Computed values

a-SiO2 (4.1 OH/nm²), band of the rock of CH2 bonded to C and N (mixed with the rock of CH3 bonded to C; rock of CH3 bonded to N; the higher in wavenumber of 2 such; 2 modes per cell) at the reacting site before the step O-H* + O-Hf(NEtMe)3* → (O)2Hf(NEtMe)2* + HNEtMe (earlier: Hf(NEtMe)4 binds at O-H and loses NEtMe as HNEtMe), 1.5 nm² cell by rev-vdW-DF2 (remark: such values missed their lab check in r2SCAN+rVV10; one small patch, and a learned potential made the glass) -> harmonic vibrational frequency (intensity-weighted average) 1130 cm-1